{"formula": "CH3C(O)CHC(CH2)O* + O* → CH2C(O)CHC(CH2)O* + OH* step on the (321) surface of Mo", "xc": "r2SCAN+rVV10//rev-vdW-DF2", "remark": "the same calculation in rev-vdW-DF2 missed its lab check", "activation energy E_a (reference: reactants adsorbed separately) [eV]": 1.49}
{"formula": "amorphous ternary oxide containing indium and gallium in a mole ratio of 3 to 1", "case": "O atom (bonded to 2 In and 1 Ga at 1.85 to 2.12 Å), defect-free, melt-quenched sample 2", "xc": "HSE06 on r2SCAN geometries", "remark": "such values missed their lab check; a learned potential made the glass", "¹⁷O C_Q [MHz]": 4.79}
{"formula": "Si-terminated tetragonal WSi2(112) surface with one Si atom at 2.5 Å depth replaced by H", "case": "H sits at the side of the vacancy, whose formation is included", "xc": "rev-vdW-DF2", "z(H) − z(top atoms of clean surface) [Å]": -3.36, "H off-centering distance [Å]": 1.07, "nearest H–W separation [Å]": 1.87, "nearest H–Si separation [Å]": 2.28, "net Bader charge of H [e]": -0.29, "maximum atomic displacement d_max in the host [Å]": 0.90}
{"formula": "aqueous cleavage of the Si-F bond of Si(OSiH3)3-F (a cluster model of fluorinated SiO2) by water (helped by F⁻)", "case": "3 additional explicit water molecules, 1 M etchant, associative mechanism", "xc": "ωB97M-V/SMD//B3LYP-D4", "remark": "this method missed its lab check", "electronic energy of the entrance-channel complex relative to the separated-reactant asymptote [kJ/mol]": -52.0, "E_el(TS1, Si-O formation) − E_el(separated reactants) [kJ/mol]": -28.7, "electronic energy of INT1 (adduct) relative to the isolated reactants [kJ/mol]": -42.9, "second-step (2 H transfers) transition-state electronic energy relative to the reactants at infinite separation [kJ/mol]": -22.8, "electronic energy of the adduct intermediate IM2 with respect to the separated reactants [kJ/mol]": -44.0, "electronic energy of the silicon–fluorine bond cleavage transition state (TS3) referenced to the infinitely separated reactants [kJ/mol]": -24.6}